crystal & symmetry & system & functional & remark & result \\
\hline
tetragonal In3Sr2Ba (110) surface & P4/mmm & film thickness 8.6 Å & optB88-vdW & - & WF 3.31 eV \\
trigonal Al3AgNi2 & P3m1 & Ni(Ag)⁰ defect, 24 atoms/cell & HSE06 & - & DOS near EF (about ±0.4 eV) 0.330 states/eV per atom \\
orthorhombic W2Si3Ge & Amm2 & - & MACE-MPA-0 (machine-learned potential) & - & formation energy from the elements -0.24 eV/atom \\
β-Y2Si2O7 & C2/m & - & LDA & - & computed maximum gap around the Fermi energy 4.827 eV; computed energy separation between the highest filled and lowest empty states 4.827 eV \\
hexagonal Y2TeSe (11-20) surface & P6_3/mmc & film thickness 10.2 Å & LDA & - & computed bandgap energy 0.00 eV \\
tetragonal Al4InSb5 (100) surface & I-4 & film thickness 9.8 Å & PBEsol & - & avg. NN distance rNN 2.720 Å; slab thickness between the outermost nuclei 8.701 Å; minimum nearest-neighbour distance 2.658 Å \\
hexagonal Nb2Ta5N7 & P-6m2 & - & LDA & doubtful: it includes the strain energy of another functional's geometry & formation energy from the elements -1.54 eV/atom \\
cubic Ni7Cr & Fm-3m & V(Cr)⁰ defect, 32 atoms/cell & PBEsol+DMFT & - & largest persistent d-electron local moment in the paramagnet 2.342 μ_B; max. instantaneous d moment 2.987 μ_B \\
rhombohedral vanadium trioxide (11-20) surface & R-3 & film thickness 4.8 Å & PBEsol & - & avg. NN distance rNN 1.862 Å; slab thickness between the outermost nuclei 4.378 Å; minimum nearest-neighbour distance 1.724 Å \\
monoclinic Y6Ge2BiTe3 & C2/m & - & BEEF-vdW & - & DOS near EF (about ±0.4 eV) 0.256 states/eV per atom \\
CaYNi2As2 & P63/mmc & Cu substituting for Ni, 1 in 12 & HSE06 & - & energy of substitution 0.12 eV \\
monoclinic Pt4SSe5Te2 & Pm & V(Te)⁰ defect (site 2 of 2), 24-atom supercell, referenced to the pure elements & optB88-vdW & doubtful: it includes the strain energy of another functional's geometry & E_form 1.90 eV \\
SrAuBi & F-43m & (110) surface, 10.0 Å film & PBEsol & - & WF 3.04 eV \\
monoclinic TaZrHfTe6 & Cm & - & SevenNet-0 (machine-learned potential) & doubtful: it includes the strain energy of another functional's geometry & ΔE_mix vs. C2/m Hf2TaTe6 and C2/m Zr2TaTe6 -0.039 meV per atom \\
Ti3GaC & Cmmm & neutral Ti-on-Ga antisite, 30-atom cell & r2SCAN+D3(BJ) & - & DOS near EF (about ±0.4 eV) 0.647 states/eV per atom \\
rhombohedral Tl2Zn3Se6 & R3 & - & PBEsol & - & Hill shear modulus 19.28 GPa; polycrystalline Young's modulus (Hill) 50.15 GPa; elastic stiffness constant C11 74.29 GPa; elastic stiffness constant C12 34.55 GPa; elastic stiffness constant C13 19.89 GPa; elastic stiffness constant C33 80.32 GPa \\
monoclinic HgPb4Se5 & C2/m & - & r²SCAN & - & harmonic mean of the directional hole effective masses 0.238 m_e \\
tetragonal Cu2AgI4 & I-4 & Ag(Cu)⁰ defect (site 1 of 2), 35-atom supercell, referenced to the pure elements & LDA & doubtful: it includes the strain energy of another functional's geometry & E_form -0.01 eV \\
orthorhombic PtLa & Cmcm & - & PBEsol & - & DOS near EF (about ±0.2 eV) 0.725 states/eV per atom; Fermi velocity averaged over the Fermi surface 5.502 10⁵ m/s \\
HfSnS4 & Imma & - & r²SCAN & - & cell volume per atom 23.5 Å³/atom \\
trigonal YSiTe3 & P-31m & 2D sheet, N = 3 layers & rVV10 & - & ionisation energy 5.64 eV \\
Co3AuSn2 & P-3m1 & - & PBEsol & - & formation energy from the elements 0.05 eV/atom \\
trigonal AlCoFe7Nb3 & P3m1 & Al(Fe)⁰ defect (next to 6 Fe), 36 atoms/cell & PBEsol & not the ground state & DOS near EF (about ±0.4 eV) 1.125 states/eV per atom; spin polarization near the Fermi level 0.52 %; net magnetic moment of the simulation cell (spin only) 20.21 μ_B; largest local spin magnetic moment μ_spin 1.373 μ_B \\
hexagonal GaRhZr & P-62m & - & HSE06 & doubtful: the cell's symmetry or starting geometry may have kept it from a lower structure & DOS near EF (about ±0.4 eV) 0.427 states/eV per atom \\
CaPtPdIn & F-43m & - & r2SCAN-L & - & DOS near EF (about ±0.2 eV) 0.467 states/eV per atom; Fermi velocity averaged over the Fermi surface 7.327 10⁵ m/s \\
tetragonal Al2NaKGe2 & P4mm & Si(Ge) defect (site 2 of 2), 25% Si doping & MS2 & - & computed energy separation between the highest filled and lowest empty states 0.000 eV \\
geikielite (MgTiO3) & R-3 & - & PBEsol+DMFT & - & largest persistent d-electron local moment in the paramagnet 0.040 μ_B; max. instantaneous d moment 1.169 μ_B \\
tetragonal NiMgSi & P4/nmm & - & r²SCAN & - & formation energy from the elements -0.38 eV/atom \\
tetragonal NbTaC2 (001) surface & I4_1/amd & film thickness 4.4 Å & vdW-DF & doubtful: it includes the strain energy of another functional's geometry & surface energy γ 1.61 J/m² \\
hexagonal Ru3Sc3Ge2Si & P-62m & - & HSE06 & - & DOS near EF (about ±0.4 eV) 0.169 states/eV per atom \\
rhombohedral AuBa2O2Cl & R-3m & Se(Cl) defect, 1 of 7 replaced & DD-RSH-CAM & - & computed maximum gap around the Fermi energy 3.671 eV; computed energy separation between the highest filled and lowest empty states 1.466 eV; net magnetic moment of the simulation cell (spin only) 1 μ_B; largest local spin magnetic moment μ_spin 0.749 μ_B \\
orthorhombic Al5Fe (001) surface & Pmma & film thickness 20.8 Å & LDA & - & DOS near EF (about ±0.2 eV) 0.430 states/eV per atom \\